DFT results

| Crystal | Symmetry | System | Functional | Remark | Result |
|---|---|---|---|---|---|
| InGaZnO₄ | #10 | lithium substitutional on zinc next to a nitrogen substitutional on oxygen, ordered cations, at the O site with nearest neighbours 2 Ga + 2 Zn (d_avg = 2.03 Å), spin moment 1 μB in the -1 charge state and 0 μB in the -2 charge state | r²SCAN + one-dimensional multiphonon theory with HSE06 coupling | the pair isn't bound at some charges; one charge would lose its carrier to a band; from an extrapolated curve; other routes probably dominate; depends on where the coupling is taken; such values missed their lab check badly, and real capture can be far faster | direct MPE hole capture cross section at 300 K (initial charge -2) 2.8e-15 cm² |
| baddeleyite-type HfO₂ | - | titanium substitutional on hafnium next to interstitial nitrogen, spin-polarized, total moment 1 μB at charge state -2 and 0 μB at charge state -3, not the lowest-energy structure but a metastable one at charge state -2 | r²SCAN + one-dimensional multiphonon theory with HSE06 coupling | one charge is never the lowest (negative U); the same atoms are lower as another defect; the host also self-traps holes; from an extrapolated curve; other routes probably dominate; near or past the s-wave limit, so it only shows fast capture; such values missed their lab check badly, and real capture can be far faster | direct MPE hole capture cross section at 300 K (initial charge -3) 1.4e-14 cm² |